Calculated properties

At the GGA-PBEsol level, (Al, Mo) co-doped rutile TiO2 with 2 Al and 1 Mo on Ti sites in 8 formula units (lowest-energy configuration found, relaxed to zero stress, space group C2, ideal rutile axes with a ≤ b, single domain at 0 K and constant strain) (remark: the same calculation in r2SCAN+rVV10 missed its lab check; functionals give different space groups; the cell is polar, so this may be a frozen ferroelectric's response; undoped rutile TiO2 comes out much too soft) shows a permittivity between fields of ±1 MV/cm (along b) of 106, a polarization induced by 1 MV/cm (along b, in the stiffer sense) of 9.12 μC/cm², an energy density stored at 1 MV/cm (along b, in the stiffer sense) of 3.84 J/cm³, a polarization induced by 1 MV/cm (along b, in the softer sense) of 9.45 μC/cm² and an energy density stored at 1 MV/cm (along b, in the softer sense) of 4.14 J/cm³.
At the r²SCAN+rVV10//rev-vdW-DF2 level, H atom adsorbed on Rh(111) at an I precoverage of 5.0 nm⁻² (1.01 nm² surface supercell) (remark: the same calculation in rev-vdW-DF2 missed its lab check on clean surfaces; the slab's lower magnetic state isn't used) shows a formation energy (against H2(g)) of -0.45 eV and a change in adsorption energy from the clean surface (positive if weaker) of 0.18 eV.